When fluorine incorporated in place of oxygen in an amorphous Ga-Zn-O network (Ga-to-Zn ratio of 1 to 1) (relative to half a molecule each of F2 and O2, electron chemical potential at the CBM, O site with original nearest neighbours Ga at 1.83, 1.84 Å and Zn at 1.98 Å) is calculated with HSE06 (relaxed in HSE06) (remark: a learned potential made the glass; not checked against measurements; one site in one model; includes a lasting rearrangement of the glass), the energy of formation for charge state +1 is 0.51 eV.
We ran RPBE//rev-vdW-DF2 on the CHOH adsorbate on Rh(111) precovered with ethylcyclopentadienyl at an areal density of 1.9 nm⁻² (simulation cell of 1.57 nm² in the surface plane) (remark: the same calculation in rev-vdW-DF2 missed its lab check on clean surfaces) and found that its formation energy relative to CH4(g), H2O(g) and H2(g) is 1.80 eV.
We ran LAK on r²SCAN geometries on an In atom (bonded to 4 O; 3.92 Å from the defect) at interstitial H (charge -1; as H on metal; nearest metals In at 1.8 Å, In at 2.1 Å, In at 2.3 Å, In at 2.8 Å and In at 3.5 Å) in amorphous In-Ga mixed oxide with a molar In-to-Ga ratio of 3:1 (remark: such values missed their lab check, which had only other elements; a learned potential made the glass; usually not the lowest form at this charge) and found that its C_Q(¹¹⁵In) is -283 MHz.
When Bi replacing Se (Bi_Se) in cubic MgZn7Se8 (#216) (ordered-alloy host, Wyckoff position 16e, coordinated by 4 Zn atoms (mean bond length 2.47 Å)) is calculated with HSE (remark: spin-orbit coupling matters here, and is left out; the host's gap may be too narrow; not checked against measurements), the charge-state transition level (+1/0) referenced to the VBM is 0.74 eV, the charge-state transition level (+1/0) under the CBM is 1.75 eV, the charge-state transition level (0/-1) referenced to the VBM is 1.30 eV and the charge-state transition level (0/-1) under the CBM is 1.19 eV.
When an O atom (bonded to 2 In and 2 Zn; 2.81 Å from the defect) at an O vacancy holding one H (charge -1; as H on metal; the missing O was bonded to 2 In and 2 Zn; nearest metals Zn at 1.8 Å, In at 1.9 Å, In at 1.9 Å, Zn at 2.5 Å and Zn at 3.1 Å) in amorphous In-Ga-Zn oxide (In:Ga:Zn = 5:1:6) is calculated with LAK on r²SCAN geometries (remark: such values missed their lab check; a learned potential made the glass; the structure isn't a minimum in HSE06; metals trap two of the electrons, and in HSE06 such forms are almost never as stable as charge +1), the NQCC C_Q for ¹⁷O is 1.61 MHz.
When I at a vacancy trap on the Si sublattice of orthorhombic TiSi (#62) is calculated with PBEsol on rescaled r²SCAN geometries (remark: not checked against measurements; the lowest interstitial has a host atom off its site, which may take a high barrier to reach; in the undisturbed crystal it would dissolve less, bind to vacancies much more strongly and perhaps move faster; the small cell strains the interstitial, raising its energy), the base-10 logarithm of the number of vacancies per host atom needed to bind half of the iodine atoms at 100 °C is -87.7, the base-10 logarithm of the number of vacancies per host atom needed to bind half of the iodine atoms at 400 °C is -48.5 and the base-10 logarithm of the number of vacancies per host atom needed to bind half of the iodine atoms at 800 °C is -30.3.
We ran HSE on In interstitial migration in GaP (path: the lowest for long-range travel, charge +1) (remark: a rival form or path lies close; not checked against measurements) and found that its volume of migration, defined as +∂E_m/∂p is -0.7 Å3, its lowest slope of migration energy vs. tensile biaxial strain in the (001) plane among hop orientations is -3 meV/%, its maximum ∂E_m/∂ε_biax over orientations, (001) plane, tensile strain positive is 20 meV/%, its (∂E_m/∂ε)_min over orientations, uniaxial stress along [110], tension positive is -39 meV/% and its maximum strain derivative of the migration barrier over orientations, uniaxial stress along [110] (tensile strain positive) is 50 meV/%.
When an ordered monolayer of the amine C8H19N (R-NH2 → RNH2*, R = octyl) on bare Mo2N(001) in its β phase is calculated with rev-vdW-DF2 (remark: this kind of calculation missed its lab check; r2SCAN+rVV10's magnetism here may be an artefact), the more stable of the coverages 3.69 and 5.54 by energy per molecule is 3.69 molecules/nm².
When the reaction O-Si(SiCl3)Cl2* + H2O2 → O-Si(SiCl3)Cl(OOH)* + HCl (co-reactant's ligand exchange; following O-H* + Si2Cl6 → O-Si(SiCl3)Cl2* + HCl; the grafted Si is bonded to one O of the surface; SiCl3 = trichlorosilyl) on α-cristobalite SiO2(101) at a hydroxyl coverage of 4.9 nm⁻² (one OH per silanol Si) (periodic cell with a 1.63 nm² cross section) is calculated with transition-state theory on HSE06-D3(BJ)//r²SCAN+rVV10 with a CCSD(T) cluster correction (remark: r2SCAN+rVV10 missed its lab check on barriers), the log10(k_f/s⁻¹) at 300 °C starting from the adsorbed pre-reaction complex is 3.2 and the log10(k_f/s⁻¹) at 400 °C starting from the adsorbed pre-reaction complex is 4.5.
We ran rev-vdW-DF2 on the reaction Hf(CH3)2Cp2* + H* → Hf(CH3)Cp2* + CH4* on Hf/N-terminated HfN(100) (remark: this method missed its lab check; an adsorbed state has a lower form, perhaps behind a barrier; further bonds break past the saddle) and found that its activation barrier with respect to the separately adsorbed reactants is 1.83 eV.
We ran r²SCAN-D4/SMD//B3LYP-D4 on the aqueous Ge(OH)3-OGe(OH)3 + H3PO4 reaction (Ge–O cleavage, GeO2 cluster model) (no added explicit water, 1 mol L⁻¹ etchant, associative reaction path) (remark: this method missed its lab check) and found that its ΔG(separated reactants → reactant complex) at 25 °C is -16.9 kJ/mol, its Gibbs energy of activation for TS1 measured from the separated reactants (Ge-O formation and H transfer, 25 °C) is 16.1 kJ/mol, its G_rel of the intermediate (adduct, 25 °C, separated reactants as reference) is 15.7 kJ/mol, its Gibbs free energy of TS2 (Ge–O bond cleavage) relative to the separated reactants at 25 °C is 18.9 kJ/mol and its Gibbs free energy of the product complex relative to the separated reactants at 25 °C is -4.4 kJ/mol.
We ran DD-RSH-CAM on Pb replacing Al (Pb_Al) in YAG (Y3Al5O12) (#230) (Wyckoff 16a site, 6-fold coordinated by O, mean neighbour distance 1.92 Å) and found that its shortest Pb–O bond length, q = +1 is 2.10 Å, its off-center displacement of Pb (charge state +1) is 0.00 Å, its shortest Pb–O bond length, q = -1 is 2.35 Å and its off-center displacement of Pb (charge state -1) is 0.00 Å.
When Si-H bond breaking by aqueous NH2O⁻ etchant on silicon (Si(SiH3)(OH)2-H cluster model) (associative attack at 1 molar etchant, with 3 more water molecules included explicitly) is calculated with PBE0-D3(BJ)/SMD//B3LYP-D4 (remark: this method missed its lab check), the Gibbs free energy of the product complex relative to the separated reactants at 25 °C is -88.6 kJ/mol.
We ran ωB97M-V//ωB97X-D3(BJ) on SiCl3CH3 + Al(CH3)3 → SiCl2(CH3)2 + Al(CH3)2Cl (gas-phase ligand exchange) (remark: not checked against measurements) and found that its ΔH_rxn at 298 K is -88.8 kJ/mol, its Δ_rG(100 °C, 1 bar) is -91.2 kJ/mol, its Δ_rG(200 °C, 1 bar) is -92.1 kJ/mol, its Δ_rG(300 °C, 1 bar) is -93.1 kJ/mol and its Δ_rG(400 °C, 1 bar) is -94.1 kJ/mol.
When an isolated Mg adatom at the B-type step (triangular microfacet) on Pd(111) is calculated with transition-state theory on r²SCAN+rVV10 with PBEsol's prefactor (remark: this method missed its lab check on barriers; the slab's magnetism may be an artefact; only a scale, as the barrier is under 3 kT), the hop frequency per pathway on the terrace at 250 °C is 3.3e+11 s⁻¹ and the hop frequency per pathway on the terrace at 400 °C is 5.4e+11 s⁻¹.
We ran BEEF-vdW on rev-vdW-DF2 geometries on an ordered monolayer of the sulfonic acid C6H6O3S (R-SO3H → RSO3* + H*, R = phenyl, H* on a surface anion) on adsorbate-free AlN(10-10) (Γ = 3.24 molecules nm⁻², 1/cell) (remark: this kind of calculation missed its lab check; such changes were mostly too negative) and found that its change in work function after coating, taken as the vacuum-level step with band bending neglected is -1.46 eV.
We ran harmonic transition-state theory on RPBE//rev-vdW-DF2 on the step Ru(acac)2(CO)2* → Ru(acac)2(CO)* + CO* on the (0001) face of ruthenium precovered by 23.9 B atoms per nm² (1.59 nm² cell, acac: acetylacetonate) (remark: the surface itself rearranges; the barrier may be too high, as the path starts above the reactants' lowest state; the saddle has no imaginary mode on a rigid slab; the search may have missed a lower arrangement of the layer; may be too fast, as any rise to the separated fragments isn't counted; the reactant is unbound in this method, so this means little) and found that its log10 of the rate constant of the forward reaction in s⁻¹ at 200 °C is 1.1, its log10 of the rate constant of the forward reaction in s⁻¹ at 300 °C is 3.2 and its log10 of the rate constant of the forward reaction in s⁻¹ at 400 °C is 4.7.
When Tc replacing Si (Tc_Si) in zinc blende SiGe (#216) (ordered phase of the alloy, minimum-energy defect configuration at each q) is calculated with DD-r²SCAN (remark: not checked against measurements), the ΔV_rel (q = +1, E_F = E_V) is 4.7 Å3, the relaxation volume in charge state +1 with the Fermi level at the conduction band minimum is 2.1 Å3, the sensitivity of the defect formation energy to biaxial tensile strain in the (001) plane, charge state +1, electron chemical potential at the VBM is -33 meV/% and the dE^f/dε under [110] uniaxial tension, charge state +1, E_F = E_V is -16 meV/%.
We ran r²SCAN on a Ga atom (with a share of the trapped electrons; neighbours O at 1.84, 1.91 and 1.97 Å; nearest metal Ga at 2.43 Å; 1.39 Å from the defect) at an O vacancy with one H 2.9 Å away (charge -1; as H on metal; the missing O was bonded to 4 Ga; the metals nearest to the vacant site are Ga at 1.4 Å, Ga at 1.5 Å, Ga at 2.4 Å, Ga at 3.5 Å and Ga at 3.8 Å) in amorphous In-Ga mixed oxide with a molar In-to-Ga ratio of 1:5 (remark: such values missed their lab check; a learned potential made the glass; metals trap two of the electrons, and in HSE06 such forms are almost never as stable as charge +1; the sign means little, as η is near 1) and found that its ⁷¹Ga QCC (C_Q) is -24.3 MHz and its EFG tensor asymmetry is 0.93.
When a Si dangling bond (backed by three C) with P in place of the Si near the interface of nitrided SiO2 on the polar faces of 4H-SiC (0.7 Å into the 4H-SiC from interface 1 (4H-SiC Si face (0001), SiO2 nitrided)) is calculated with TASK (remark: one site in one model; the same calculation in HSE06 missed its lab check), the (+1/0) charge transition level above the VBM of 4H-SiC is 0.35 eV.
When hexagonal Ti2AlC (#194) (Mn+1AXn-type layered structure) is calculated with RPBE, the lattice parameter a is 3.085 Å and the cell length c is 13.837 Å.
When an O atom (bonded to 2 In and 1 Ga; 3.90 Å from the defect) at an O vacancy (charge 0; the missing O was bonded to 2 In and 2 Zn; nearest metals Zn at 1.4 Å, Zn at 1.5 Å, In at 2.4 Å, In at 2.6 Å and Zn at 3.6 Å) in a-InGaZnO (In:Ga:Zn = 3:1:1) is calculated with LAK on r²SCAN geometries (remark: such values missed their lab check; a learned potential made the glass), the NQCC C_Q for ¹⁷O is 5.66 MHz.
When SiHMe3 adsorbed on bare monoclinic HfO2(001) (coverage 0.95 per nm², reacted: split into SiC3H9 (on Hf and O) and H (on Hf), 1 Si-H bond opened) is calculated with r²SCAN+rVV10 (remark: not checked against measurements; the surface is metastable, as it has a lower form; other products may be lower), the reactive chemisorption energy, gas-phase reference (negative = exothermic) is -2.36 eV.
When a S interstitial (S_i) in cubic Mo3Si (#223) (energetically most favorable site, S supplied by H2S precursor, H2 given off) is calculated with r²SCAN+rVV10 on rescaled r²SCAN geometries (remark: not checked against measurements), the E_sol (no ZPE) is 5.76 eV and the dissolution energy with r2SCAN zero-point correction is 5.70 eV.
When the reactant complex (RC) of the protolysis Hf(CH3O)4(g) + CH3CH2OH(g) → Hf(CH3CH2O)(CH3O)3(g) + CH3OH(g) (spin-zero state) is calculated with ωB97X-D3(BJ), the H-O bond distance (bond that forms during the reaction) is 2.04 Å and the Mayer bond order of the H–O bond formed in the reaction is 0.04.
We ran HSE06 (partly with r²SCAN force constants) + T-matrix and Boltzmann transport on B replacing In (B_In) in rhombohedral ZnInGaO4 (#160) (ordered approximant, uncharged defects at 1 x 10^20/cm3, boron relaxed out of the substitutional site, much like a close vacancy–interstitial pair) (remark: the same calculation in r2SCAN missed its lab check; the real, disordered material conducts heat much less well) and found that its ⟨τ_ph-def⁻¹⟩ at 1.5 THz is 15 ns⁻¹.
We ran LAK on r²SCAN geometries on an O atom (neighbours In at 2.06 Å (which has 4 O), In at 2.15 Å (6 O), In at 2.29 Å (6 O); 2.64 Å from the defect) at interstitial H (charge -1; as H on metal; nearest metals Zn at 1.8 Å, In at 2.0 Å, In at 2.1 Å, Zn at 2.9 Å and Zn at 2.9 Å) in amorphous In-Zn mixed oxide with a molar In-to-Zn ratio of 1:2 (remark: such values missed their lab check; a learned potential made the glass; usually not the lowest form at this charge; includes a lasting rearrangement of the glass) and found that its NQCC C_Q for ¹⁷O is 4.39 MHz and its EFG tensor asymmetry is 0.47.
We ran rev-vdW-DF2//r²SCAN+rVV10 on the reaction Sn (adatom) + Si (top layer) → Sn (top layer) + Si (adatom) (an adatom's exchange into the top layer) on clean Si0.5Ge0.5(001)-2×1, strained to the lattice of Si (−2.0%) (2.36 nm² cell) (remark: not checked against measurements; one random arrangement of the alloy) and found that its Δ_rE is 0.66 eV and its reaction energy into the product at the optimal site identified is 0.50 eV.
We ran transition-state theory with Eckart tunneling on PBE0-D3(BJ)//ωB97X-D3(BJ) on the gas-phase proton-transfer reaction W(CH3)6 + HBr → W(CH3)5Br + CH4 (remark: the same calculation in ωB97M-V missed its lab check on rates) and found that its log₁₀ of the second-order rate constant (cm³ molecule⁻¹ s⁻¹) in the infinite-pressure limit at 100 °C is -18.8, its log₁₀ of the second-order rate constant (cm³ molecule⁻¹ s⁻¹) in the infinite-pressure limit at 200 °C is -17.8, its log₁₀ of the second-order rate constant (cm³ molecule⁻¹ s⁻¹) in the infinite-pressure limit at 300 °C is -17.2 and its log₁₀ of the second-order rate constant (cm³ molecule⁻¹ s⁻¹) in the infinite-pressure limit at 400 °C is -16.7.
When the Ca–Mg complex (Ca_Ga–Mg_Ga) in monoclinic Ga2O3 (ground-state configuration in each charge state) is calculated with r²SCAN (remark: not checked against measurements), the P_min (q = 0), lowest principal value of the elastic dipole tensor P_ij (P > 0 for expansion) is 6.2 eV, the median of the three elastic dipole tensor eigenvalues for the defect with charge 0 (positive when the crystal tends to expand) is 20.9 eV and the largest principal value of the elastic dipole tensor in charge state 0 (positive for lattice expansion) is 24.6 eV.
We ran r²SCAN on PBEsol geometries on Rh_Ta at a ⟨100⟩-type edge dislocation in cubic Ta (#229) (b = ⟨100⟩, line direction ⟨011⟩, slip plane (011), defect spacing of 9.3 Å along the line) (remark: this method missed its lab check) and found that its E_b to the dislocation, positive if attractive is 0.89 eV.
We ran HISS on an O vacancy with added 2 H near the interface of amorphous Al2O3 on amorphous SiO2 (0.5 Å into the amorphous SiO2 from interface 1) (remark: one site in one model; the passivant doesn't stay bonded at the defect; a nearby site is lower; a lower state of another sort isn't counted; not checked against measurements) and found that its total detachment energy of 2 H to free atoms at unchanged charge state +1 is 4.44 eV.